| Formula | Space group | Functional | Remark | Result |
|---|---|---|---|---|
| AgSn$_2$Te$_3$ | Immm | v2-sregTM | - | DOS near E$_F$ (about ±0.2 eV) 0.395 states/eV per atom |
| ScVCu4Ga2 | P4/mmm | LDA (VWN) | not the ground state | DOS near E$_F$ (about ±0.2 eV) 0.568 states/eV per atom; spin polarization P close to the Fermi level 15.17 %; max. atomic spin moment m$_s$ 1.688 μ_B |